Computed values

formula, case, functional, remark, average bond length in cation layer 7 from the surface with the higher vacuum level [Å], average bond length in cation layer 8 from the surface with the higher vacuum level [Å]
a free-standing (111) film of 8 cation layers cut from monoclinic (P21/c) Hf0.5Zr0.5O2, "Hf and Zr in alternate planes, with 4 H2O taken up on each face per 49 Å² cell", r2SCAN+rVV10, not checked against measurements; sensitive to the arrangement of H, 2.132, 2.137